First-principles data

formula & space group & case & functional & remark & result \\
\hline
Langmuir–Hinshelwood reaction between Mo(NH$_2$)Cl$_3$* and H* giving Mo(NH$_2$)Cl$_2$* and HCl* on Mo/N-terminated beta-Mo$_2$N(001) & - & - & rev-vdW-DF2 & this method missed its lab check; the program warned about an electronic state; only an estimate, as no saddle converged & ΔE‡ from the separately adsorbed reactants 2.66 eV \\
gas-phase DI channel e⁻ + AlH(OH) → 2e⁻ + Al(OH)⁺ + H & - & - & B2GP-PLYP-D3(BJ)//ωB97X-D3(BJ) & not checked against measurements & thermochemical threshold at 0 K 10.31 eV \\
amorphous Si3N4 with 4.3 NH2 and 4.3 NH per nm² & - & reaction N-H* + HfCp(OMe)3 → N-Hf(OMe)3* + CpH (HfCp(OMe)3 = (cyclopentadienyl)trimethoxohafnium), 1.16 nm² cell, gas at 10 Pa & transition-state theory on ωB97M-V//r2SCAN+rVV10 & r2SCAN+rVV10 missed its lab check on sticking probabilities; its edge-sharing tetrahedra may be unusually reactive; one patch of a glass that a learned potential made; the slab has a lower form; with estimated vibrations & log10 of the first-order rate constant for reaction of the adsorbed species, in s⁻¹, at 250 °C -0.7 \\
reaction RhCp(CO)* → Rh(CO)* + (Cp)* on Si-terminated MnP-type RhSi(011) (axes b < a < c) & - & - & harmonic transition-state theory on optB88-vdW//rev-vdW-DF2 & the same calculation in rev-vdW-DF2 missed its lab check on barriers; a much lower path may exist; DFT didn't follow the whole path & base-10 logarithm of the forward reaction rate constant in s⁻¹ at 200 °C -1.0; base-10 logarithm of the forward reaction rate constant in s⁻¹ at 300 °C 1.2; base-10 logarithm of the forward reaction rate constant in s⁻¹ at 400 °C 2.7; log₁₀(k_−1/s⁻¹), reverse step, per site with θ = 1 for each reacting adsorbate, T = 300 °C 2.4 \\
F-for-O substitution in amorphous In-Ga oxide with 1 In to every 1 Ga & - & on a threefold-coordinated O site with Ga (1.88, 1.93 Å) and In (2.17 Å) neighbors in the pristine host & HSE06 & a learned potential made the glass; not checked against measurements; one site in one model; includes a lasting rearrangement of the glass & (+/−) transition level below the conduction band -1.14 eV \\
a free-standing (110) film of 5 cation layers cut from α-PbO2-type (Pbcn) GeO2 & - & indexed on a 4.3 × 5.3 × 4.8 Å cell, bare & r2SCAN+rVV10 & not checked against measurements & average cation Bader charge in cation layer 1 from the surface (averaged over both surfaces) 2.52 e; average cation Bader charge in cation layer 2 from the surface (averaged over both surfaces) 2.59 e; average cation Bader charge in cation layer 3 from the surface (averaged over both surfaces) 2.59 e \\
the gas-phase dissociative electron attachment e⁻ + Ge(SH)2 → Ge(SH)⁻ + SH & - & - & ωB97M-V//ωB97X-D3(BJ) & not checked against measurements & thermochemical threshold at 0 K 2.32 eV \\
polarite (BiPbPd$_2$) & - & r2SCAN-relaxed structure, b < a < c & HSE06 & - & areal ballistic conductance for transport normal to the (001) plane 0.309 ×10¹⁵ S/m²; areal ballistic conductance for transport normal to the (100) plane 0.363 ×10¹⁵ S/m²; areal ballistic conductance for transport normal to the (010) plane 0.383 ×10¹⁵ S/m²; areal ballistic conductance for transport normal to the (110) plane 0.399 ×10¹⁵ S/m²; areal ballistic conductance for transport normal to the (101) plane 0.362 ×10¹⁵ S/m²; areal ballistic conductance for transport normal to the (011) plane 0.359 ×10¹⁵ S/m² \\
intermetallic YPd & Cmcm, orthorhombic & - & RPBE + Boltzmann transport & the same calculation in r2SCAN missed its lab check & ρ$_{ph}$ along the a axis at 373 K 19.3 μΩ cm; phonon-limited electrical resistivity along b at 373 K 31.5 μΩ cm; electron-phonon resistivity at 373 K along [001] 13.1 μΩ cm; average electrical resistivity over crystal directions at 373 K, phonon scattering only 18.8 μΩ cm \\
substitutionally doped TiO$_2$ (α-PbO$_2$ prototype, 8 formula units) with Be occupying 1 of the Ti sites and F occupying 2 of the O sites & - & lowest-energy config. found, stress σ = 0 & LDA & the same calculation in r2SCAN+rVV10 missed its lab check; the α-PbO2-type cell is partly reconstructed; these methods wrongly put other TiO2 phases below rutile; the α-PbO2-type cell's phonons weren't tested & total energy referenced to the rutile polymorph -24.6 meV per formula unit \\
a single Ni adatom on bare GaN(10-10) & - & - & transition-state theory on PBEsol with r2SCAN+rVV10's prefactor & the same calculation in r2SCAN+rVV10 missed its lab check on barriers; functionals disagree on its spin & single-path hopping rate in the second most favourable direction at 25 °C 2.4e-12 s⁻¹; single-path hopping rate in the second most favourable direction at 100 °C 1.8e-07 s⁻¹; single-path hopping rate in the second most favourable direction at 250 °C 0.068 s⁻¹; single-path hopping rate in the second most favourable direction at 400 °C 84 s⁻¹ \\
amorphous oxide with a metal composition of In:Ga:Zn = 2:2:1 & - & O atom (bonded to 3 In and 1 Ga at 1.88 to 2.61 Å), defect-free quenched configuration #1 & LAK on r2SCAN geometries & such values missed their lab check; a learned potential made the glass & ¹⁷O C_Q -3.40 MHz \\
isolated neutral He–Ba atom pair & - & pair energy minus the sum of the isolated-atom energies, lowest state found & scalar-relativistic Hartree-Fock & not checked against measurements & interaction potential at an internuclear distance of 0.1 Å 7465.2 eV; interaction potential at an internuclear distance of 0.125 Å 5178.4 eV; interaction potential at an internuclear distance of 0.15 Å 3799.8 eV; interaction potential at an internuclear distance of 0.2 Å 2265.9 eV; interaction potential at an internuclear distance of 0.25 Å 1446.7 eV; interaction potential at an internuclear distance of 0.3 Å 967.2 eV \\
amorphous In-Ga-O with In:Ga = 3:1 & - & O atom (bonded to 2 In and 1 Ga; 3.92 Å from the defect) at an O vacancy (charge +2; the missing O was bonded to 3 In; nearest metals In at 2.3 Å, In at 2.4 Å, In at 2.5 Å, In at 2.8 Å and Ga at 3.7 Å) & r2SCAN & not checked against measurements; a learned potential made the glass; without the cell's charged background, about 0.2 eV higher per unit of positive charge; with the core hole its sign may differ & O 1s XPS binding energy shift (initial-state approximation) referenced to the mean of all O sites in the defect-free film -0.02 eV; initial-state oxygen 1s core-electron binding energy minus that of the same atom without the defect 0.05 eV \\
monoclinic hafnium dioxide & P2$_1$/c, monoclinic & molybdenum atom occupying a hafnium lattice site, charge -2, spin 1, about C1 symmetry, nucleus: Hf with 7 O at 1.99 to 2.28 Å, 3.93 Å from the atom with the most spin & r2SCAN on HSE06 geometries & this charge is never the stable one & integrated spin magnetization in the atom's Voronoi volume 0.008 electrons \\
AlMe2Cl adsorbed on TiN(111), with a full layer of F in the places of the next N & - & non-dissociative adsorption, θ = 1.08 nm⁻² & r2SCAN+rVV10 & not checked against measurements; an idealized termination & adsorption energy with respect to 1/2 (AlMe2Cl)2(g) 0.14 eV \\